Crystal, Case, Method, Remark, Gibbs energy rise at 25 °C (between the two points that set ωB97M-V's barrier) [kJ/mol]
the aqueous cleavage of the Si-N bond of Si(NH2)2(OH)-NHSiH3 (a cluster model of silicon nitride) by NH2OH (by its O), "3 further explicit waters, etchant at 1 mol/L, associative path", B3LYP-D4/C-PCM, "this method missed its lab check; probably overstates the barrier, as another protonated group would leave first; ωB97M-V's Si-N barriers are far below those from measured etch rates", 56.7
"cleavage of the Si–N bond of Si(OH)2-NH in cyclic Si(OH)2NH(SiH2NH), a cluster model for silicon nitride, by aqueous HF2⁻", "3 further explicit waters, etchant at 1 mol/L, associative path", B3LYP-D4/C-PCM, this method missed its lab check; ωB97M-V's Si-N barriers are far below those from measured etch rates, 40.1
"aqueous cleavage of the Ge-Ge bond of Ge(OH)2-Ge on an edge of a ten-atom cage cut from germanium and capped with H, as on a (100) face (a cluster model of germanium) by HF", "3 further explicit waters, etchant at 1 mol/L, associative path", B3LYP-D4/C-PCM, this method missed its lab check; ωB97M-V's barriers for Ge and SiGe are far above those from measured etch rates, 128.7
F⁻-mediated splitting of Sn(OH)3-OSn(OH)3 (SnO2 model cluster) at its Sn–O bond under aqueous conditions, "no further explicit waters, etchant at 1 mol/L, a path on which the metal first binds the new group", B3LYP-D4/C-PCM, "this method missed its lab check; the metal has fewer neighbors than in many solids, so may react far more easily than its film; the metal may hold too few waters; with so few waters the separated reactants lie too high, so the etchant seems too reactive; ωB97M-V's barriers on metals are below measured ones; forms with a further bridge, which can be much lower, were left out", 95.5
the aqueous oxidation of the Ge-H bond of Ge(SiH3)3-H (a cluster model of SiGe) by peracetic acid, "3 further explicit waters, etchant at 1 mol/L, one-step oxidation", B3LYP-D4/C-PCM, "this method missed its lab check; B3LYP-D4 and ωB97M-V disagree, so the saddle may be misplaced; ωB97M-V's barriers for Ge and SiGe are far above those from measured etch rates", 89.0
the aqueous cleavage of the Si-O bond of Si(CH2NH2)(OH)2-OSiH3 (a cluster model of a low-k film or a silane's monolayer) by OH⁻, "3 further explicit waters, etchant at 1 mol/L, associative path", B3LYP-D4/C-PCM, this method missed its lab check, 72.5
cleavage of the Hf–O bond by aqueous OH⁻ in the Hf(OH)3-OHf(OH)3 cluster model of HfO2, "3 further explicit waters, etchant at 1 mol/L, hydrolysis", B3LYP-D4/C-PCM, "this method missed its lab check; the metal has fewer neighbors than in many solids, so may react far more easily than its film; the metal may hold too few waters; ωB97M-V's barriers on metals are below measured ones; forms with a further bridge, which can be much lower, were left out", 45.0
cleavage of the Ge–Si bond by aqueous H2F3⁻ in the Ge(SiH3)(OH)2-SiH3 cluster model of SiGe, "3 further explicit waters, etchant at 1 mol/L, direct path with no adduct", B3LYP-D4/C-PCM, this method missed its lab check; ωB97M-V's barriers for Ge and SiGe are far above those from measured etch rates, 153.5
oxidation of the Si–Ge linkage in the SiGe model compound SiH2(OH)–Ge(GeH3)3 with AcOOH in H2O, "3 further explicit waters, etchant at 1 mol/L, multistep oxidation", B3LYP-D4/C-PCM, this method missed its lab check; ωB97M-V's barriers for Ge and SiGe are far above those from measured etch rates, 60.3
aqueous cleavage of the Si-Cl bond of Si(OSiH3)2(OH)-Cl (a cluster model of SiO2 with leftover Cl) by HF, "3 further explicit waters, etchant at 1 mol/L, associative path", B3LYP-D4/C-PCM, this method missed its lab check, 54.8
the aqueous oxidation of the Si-Ge bond of SiH(GeH3)F-GeH3 (a cluster model of SiGe) by peracetic acid, "3 further explicit waters, etchant at 1 mol/L, multistep oxidation", B3LYP-D4/C-PCM, this method missed its lab check; ωB97M-V's barriers for Ge and SiGe are far above those from measured etch rates, 61.5
hydrolysis of the Si-H bond of Si(GeH3)(SiH3)2-H (SiGe cluster model) in water, "3 further explicit waters, in pure water, associative path", B3LYP-D4/C-PCM, this method missed its lab check, 150.6
F⁻-mediated splitting of SiH(OH)2-GeH3 (SiGe model cluster) at its Si–Ge bond under aqueous conditions, "3 further explicit waters, etchant at 1 mol/L, associative path", B3LYP-D4/C-PCM, this method missed its lab check; ωB97M-V's barriers for Ge and SiGe are far above those from measured etch rates, 50.3
Ge–Si bond cleavage in GeH2(SiH3)-SiH3 (a cluster model of SiGe) by HF in aqueous solution, "3 further explicit waters, etchant at 1 mol/L, direct path with no adduct", B3LYP-D4/C-PCM, this method missed its lab check; ωB97M-V's barriers for Ge and SiGe are far above those from measured etch rates, 180.8
"aqueous cleavage of the Si-C bond of Si(OH)3-CH2Cl (a cluster model of a low-k film, as made or after a plasma) by water", "3 further explicit waters, in pure water, associative path", B3LYP-D4/C-PCM, this method missed its lab check, 173.8
Ga–N bond cleavage in Ga(OH)2(H2O)-NH2 (a cluster model of GaN) by HCl in aqueous solution, "3 further explicit waters, etchant at 1 mol/L, its parts already together, a path on which the metal first binds the new group", B3LYP-D4/C-PCM, "this method missed its lab check; the metal has fewer neighbors than in many solids, so may react far more easily than its film; the metal may hold too few waters; ωB97M-V's barriers on metals are below measured ones", 46.4